Formula	Symmetry	System	Theory	Remark	Isotropic hyperfine coupling constant of ¹⁷⁷Hf [MHz]	Axial part (A∥ − A_iso)/2 of the ¹⁷⁷Hf hyperfine tensor [MHz]
monoclinic HfO2	P21/c	Ba on Hf's site next to Ti on Hf's site, charge -3, spin 1/2, about C1 symmetry, nucleus: Hf with 7 O at 2.01 to 2.26 Å, 3.84 Å from the atom with the most spin	DD-PBE0 on HSE06 geometries	hardly checked against measurements for such a metal; the isotropic part lacks core polarization	10.3	0.42
HfZrO4	Pc	Al on Zr's site next to Ti on Hf's site, polar orthorhombic phase, Hf and Zr in alternate (001) planes, charge 0, spin 1/2, about C1 symmetry, nucleus: Hf with 7 O at 2.00 to 2.31 Å, 2.31 Å from the atom with the most spin	HSE06	a lower, rearranged state exists; the isotropic part lacks core polarization	-12.7	-0.25